[DFT-r2SCAN] ZrS2, Se substituting for S in a sheet, 5.56% Se: E_vac − E_VBM = 6.75 eV
[BEEF-vdW] L12 PtNi3, Ir substitutional on Pt (IrPt), 1 in 8: electronic DOS in a window of about ±0.4 eV centered on the Fermi energy = 1.497 states/eV per atom, spin polarization near the Fermi level = -49.35 %, M_tot per cell = 18.82 Bohr magnetons, maximum local spin moment = 0.770 Bohr magnetons
[r²SCAN+rVV10] InGa4Al3N8 (P3m1), neutral Al vacancy (VAl) (site 1 of 3), 48-atom cell: M_tot per cell = 3 Bohr magnetons, maximum local spin moment = 0.492 Bohr magnetons
[DFT (LDA)] Nb3Al2C (P4132): calculated energy band gap = 0.00 eV
[DFT-r2SCAN] Y2IrNiB2N2 (P-4m2), neutral Y self-interstitial (Y_{i}), 32-atom cell: electronic DOS in a window of about ±0.4 eV centered on the Fermi energy = 0.284 states/eV per atom
[HISS] ScBi2SbTe6 (Pm), sheet, 1 layer: calculated min. direct gap = 1.788 eV, mh* (harmonic average over directions) = 0.517 m₀
[HISS] SrPd2Au4(100) surface (I4/mmm), 10.4 Å film: calculated energy band gap = 0.00 eV
[r²SCAN+D3(BJ)] HfVS2Se2 (Cm), neutral Hf interstitial, 36-atom cell: electronic DOS in a window of about ±0.4 eV centered on the Fermi energy = 0.326 states/eV per atom, spin polarization near the Fermi level = 88.98 %, M_tot per cell = 10.01 Bohr magnetons, maximum local spin moment = 1.733 Bohr magnetons
[DFT-PBEsol] Ba2AuSi (R3m): electronic DOS in a window of about ±0.4 eV centered on the Fermi energy = 0.749 states/eV per atom
[DFT (LDA)] indium bismuthide (I4/m): electronic DOS in a window of about ±0.4 eV centered on the Fermi energy = 0.496 states/eV per atom
[PET-OMat-S (machine-learned potential)] Ga6AlN7 (Cm), neutral Ga vacancy (site 1 of 6), 28-atom cell, from the pure elements: formation enthalpy = 7.13 eV
[r²SCAN+D3(BJ)] ordered MoS0.6Se1.4 (Cm): average interlayer spacing = 6.420 Å